Simulation summary

a-SiO2 surface at a coverage of 4.1 OH/nm², band of the O-H stretch of hydrogen-bonded OH bonded to Si (the 3rd highest in wavenumber of 3 such; one mode per cell) at the reacting site after the step O-H* + SiMe3(NEt2) → O-SiMe2(NEt2)* + CH4, 1.5 nm² surface cell | r²SCAN+rVV10 (remark: one small patch, and a learned potential made the glass; the product may have lower forms) | mean bond distance of the stretching bonds: 1.009 Å | Cartesian force constant of the bonded pair projected onto the bond axis: 29.7 eV/Å² | hydrogen-to-nitrogen distance in the hydrogen bond: 1.75 Å